DFT results

Formula, Space group, System, Functional, Remark, Result
GdCoSi, P4/nmm, -, r2SCAN, -, average DOS within approximately ±0.2 eV of the Fermi level 0.538 states/eV per atom; spin polarisation in the vicinity of the Fermi level -12.04 %; largest atomic spin magnetic moment 7.213 μ_B
Pd3PtGe2Si2, Amm2, fixed PtNi3Ge2Si2 cell, TASK, -, average DOS within approximately ±0.2 eV of the Fermi level 0.179 states/eV per atom
Mn, R-3m, -, MS-B86bl, -, average DOS within approximately ±0.2 eV of the Fermi level 1.293 states/eV per atom; mean Fermi speed 2.946 10⁵ m/s
SrNiGa3, I4mm, -, PBEsol, -, average DOS within approximately ±0.2 eV of the Fermi level 0.497 states/eV per atom; polycrystalline shear modulus in the Voigt-Reuss-Hill approximation 36.00 GPa; polycrystalline Young's modulus (Hill) 92.74 GPa; C11 122.9 GPa; C12 27.25 GPa; C13 61.34 GPa
GaAu2Sr, C2/m, fixed SrCu2Ga cell, r2SCAN, -, average DOS within approximately ±0.2 eV of the Fermi level 0.462 states/eV per atom; mean Fermi speed 7.688 10⁵ m/s
Hg2MgSSe2, Immm, fixed MgCd2SSe2 cell, HSE06, -, average DOS within approximately ±0.2 eV of the Fermi level 0.190 states/eV per atom
GaRh6Mo, P4/mmm, -, LDA, -, average DOS within approximately ±0.2 eV of the Fermi level 0.654 states/eV per atom
Cr2CaAs2, P-3m1, -, r2SCAN, not the ground state, average DOS within approximately ±0.2 eV of the Fermi level 0.276 states/eV per atom; spin polarisation in the vicinity of the Fermi level 98.63 %; largest atomic spin magnetic moment 3.726 μ_B
Mo2Si, I4/mmm, -, PBEsol, -, average DOS within approximately ±0.2 eV of the Fermi level 0.606 states/eV per atom; mean Fermi speed 4.293 10⁵ m/s; Drude plasma energy ħω_p averaged over directions 4.993 eV; free-carrier plasma energy in the ab plane 5.008 eV; intraband plasma energy for polarisation parallel to the c axis 4.963 eV; direction-averaged ρλ 10.29 10⁻¹⁶ Ω m²
CuRh2Zr, P4/mmm, -, HSE06, -, average DOS within approximately ±0.2 eV of the Fermi level 0.432 states/eV per atom; mean Fermi speed 5.300 10⁵ m/s; polycrystalline shear modulus in the Voigt-Reuss-Hill approximation 88.78 GPa; polycrystalline Young's modulus (Hill) 231.6 GPa; C11 283.5 GPa; C12 135.7 GPa
ZnBa2Si, R3m, fixed Ba2AuSi cell, HSE06, -, average DOS within approximately ±0.2 eV of the Fermi level 0.599 states/eV per atom; mean Fermi speed 2.691 10⁵ m/s
AgCdYCa, F-43m, -, r2SCAN, -, average DOS within approximately ±0.2 eV of the Fermi level 0.696 states/eV per atom; mean Fermi speed 5.280 10⁵ m/s; Drude plasma energy ħω_p averaged over directions 4.901 eV; direction-averaged ρλ 12.68 10⁻¹⁶ Ω m²
InGaAsSb, P4mm, -0.75% biaxial strain in the (001) plane, optPBE-vdW, -, average DOS within approximately ±0.2 eV of the Fermi level 0.382 states/eV per atom; mean Fermi speed 7.603 10⁵ m/s; strain energy 0.720 meV/atom; average in-plane stress (tensile positive) -0.549 GPa
ZnNiZr2, P4/mmm, -, r2SCAN, -, average DOS within approximately ±0.2 eV of the Fermi level 1.027 states/eV per atom; mean Fermi speed 2.673 10⁵ m/s
Ga3In2N4Sb, R3m, -, r2SCAN+SOC, -, average DOS within approximately ±0.2 eV of the Fermi level 0.109 states/eV per atom
SnAg, Amm2, -, LDA, -, average DOS within approximately ±0.2 eV of the Fermi level 0.332 states/eV per atom
Hg5Ir2, C2/m, -, PBEsol, -, average DOS within approximately ±0.2 eV of the Fermi level 0.623 states/eV per atom; polycrystalline shear modulus in the Voigt-Reuss-Hill approximation 24.06 GPa; polycrystalline Young's modulus (Hill) 66.76 GPa; Poisson's ratio (Hill) 0.388; polycrystalline longitudinal sound velocity 2.940 km/s; vt (polycrystal) 1.259 km/s
CuIrHf, Cmcm, (010) in-plane biaxial strain of +1.6%, HSE06, -, average DOS within approximately ±0.2 eV of the Fermi level 0.461 states/eV per atom; strain energy 6.642 meV/atom; average in-plane stress (tensile positive) 3.921 GPa
AlPd2Mg2, Immm, -, LAK, -, average DOS within approximately ±0.2 eV of the Fermi level 0.355 states/eV per atom
CaYPt2, P4/mmm, -1.5% uniaxial strain along [001], HSE06, -, "average DOS within approximately ±0.2 eV of the Fermi level 0.397 states/eV per atom; mean Fermi speed 6.919 10⁵ m/s; strain energy 1.002 meV/atom; σ (uniaxial, tension positive) -0.785 GPa"
NiCo3AgNb, R3m, (0001) in-plane biaxial strain of +0.75%, MS0, -, average DOS within approximately ±0.2 eV of the Fermi level 0.577 states/eV per atom; spin polarisation in the vicinity of the Fermi level -0.85 %; largest atomic spin magnetic moment 1.415 μ_B
BaLaCa2Pt, P4/mmm, on the lattice of BaSrCa2Pt, HSE06, -, average DOS within approximately ±0.2 eV of the Fermi level 0.570 states/eV per atom
Rh2TaMg, Fm-3m, -, PBEsol, -, average DOS within approximately ±0.2 eV of the Fermi level 0.756 states/eV per atom; mean Fermi speed 3.164 10⁵ m/s
Al4PtGe, P4/mmm, -, r2SCAN+rVV10, -, average DOS within approximately ±0.2 eV of the Fermi level 0.203 states/eV per atom